Computed values

| compound | symmetry | method | remark | energy of formation [eV/atom] |
|---|---|---|---|---|
| SrLa3Ag2Zn2 | Cm | DFT (PBEsol) | - | -0.2 |
| La2Pd2In | P4/mbm | DFT (PBEsol) | - | -0.8 |
| IrRuRh4Ni2Al8 | Imm2 | MACE-MPA-0 (machine-learned potential) | - | -0.9 |
| HgZn2S3 | Pmm2 | SevenNet-0+D3(BJ) (machine-learned potential) | - | -0.6 |
| Cu3AgGa4O8 | R-3m | DFT (PBEsol) | - | -1.3 |
| GeSi2N4 | P2_1/m | MACE-MPA-0 (machine-learned potential) | - | -0.8 |
| ScSiTe3 | P-31m | r2SCAN+rVV10 | doubtful: it includes the strain energy of another functional's geometry | -0.8 |
| Zr4Ag | I4/mmm | MS-PBEl | doubtful: it includes the strain energy of another functional's geometry | -0.1 |
| Cu2FeAlO4 | P-3m1 | DFT (PBEsol) | doubtful | -1.5 |
| TaNb12Sb3 | Pmmm | hybrid DFT (HSE06) | - | -0.3 |
| Hf4NbN5 | I4/m | GAM | doubtful: it includes the strain energy of another functional's geometry | -0.9 |
| Ca2PtO4 | Pbam | SCAN+rVV10 | doubtful: it includes the strain energy of another functional's geometry | -2.3 |